Formula; Case; Functional; Remark; Quadrupole coupling C_Q of ²H [MHz]; Field-gradient asymmetry η
amorphous In-Ga-Zn oxide (In:Ga:Zn = 2:3:1); "H atom (of a hydroxyl; nearest O at 0.978 and 1.96 Å; its O has Ga at 2.03 Å (which has 5 O), Ga at 2.05 Å (6 O), Ga at 2.28 Å (6 O)) at interstitial H (charge +1; as a hydroxyl; nearest metals Ga at 2.4 Å, Ga at 2.5 Å, In at 2.7 Å, Ga at 2.9 Å and Ga at 3.0 Å)"; r2SCAN; "such values missed their lab check, which had only other elements; a learned potential made the glass"; 0.253; 0.09